r²SCAN run on stack of nitrided SiO2 on Si0.75Ge0.25(110) strained to Si, interface 1 (remark: one small model of the interface; the same calculation in HSE06 missed its lab check) finished: valence band offset (VBM of Si0.75Ge0.25 less that of amorphous SiO2) = 3.18 eV, conduction band offset (CBM of amorphous SiO2 less that of Si0.75Ge0.25) = 2.64 eV
HSE06 run on stack of SiO2 on Si(001) (model 4), interface 1 (remark: one small model of the interface; this method missed its lab check) finished: valence band offset (VBM of Si less that of amorphous SiO2) = 3.39 eV, conduction band offset (CBM of amorphous SiO2 less that of Si) = 2.96 eV
r²SCAN run on stack of HfO2 on Ga-terminated GaAs(001), interface 2, the lower cation-terminated (001) face of GaAs against HfO2 (remark: one small model of the interface; the same calculation in HSE06 missed its lab check) finished: valence band offset (VBM of GaAs less that of amorphous HfO2) = 1.66 eV, conduction band offset (CBM of amorphous HfO2 less that of GaAs) = 1.93 eV
TASK run on a stack of amorphous ZrO2 on amorphous Al2O3, interface 2 (remark: one small model of the interface; the same calculation in HSE06 missed its lab check) finished: valence band offset (VBM of amorphous ZrO2 less that of amorphous Al2O3) = -0.50 eV, conduction band offset (CBM of amorphous Al2O3 less that of amorphous ZrO2) = 1.94 eV
TASK run on a stack of HfO2/SiO2 on Si0.5Ge0.5(001) strained to Si, interface 1, the upper (001) face of Si0.5Ge0.5 against SiO2 (remark: one small model of the interface; the alloy is an ordered stand-in; the same calculation in HSE06 missed its lab check) finished: valence band offset (VBM of Si0.5Ge0.5 less that of amorphous SiO2) = 4.25 eV, conduction band offset (CBM of amorphous SiO2 less that of Si0.5Ge0.5) = 3.52 eV
r²SCAN run on stack of Al2O3 on In-terminated InP(001), interface 2, the lower cation-terminated (001) face of InP against Al2O3 (remark: one small model of the interface; the same calculation in HSE06 missed its lab check) finished: valence band offset (VBM of InP less that of amorphous Al2O3) = 0.76 eV, conduction band offset (CBM of amorphous Al2O3 less that of InP) = 2.61 eV
HSE06 run on stack of Si3N4 on the polar faces of GaN, interface 2, the N face, (000-1), of GaN against Si3N4 (remark: one small model of the interface; this method missed its lab check) finished: valence band offset (VBM of GaN less that of amorphous Si3N4) = -0.28 eV, conduction band offset (CBM of amorphous Si3N4 less that of GaN) = 1.52 eV
HSE06 run on stack of amorphous SiO2 on β-Ga2O3(001), interface 2 (remark: one small model of the interface; this method missed its lab check) finished: valence band offset (VBM of β-Ga2O3 less that of amorphous SiO2) = -0.05 eV, conduction band offset (CBM of amorphous SiO2 less that of β-Ga2O3) = 3.33 eV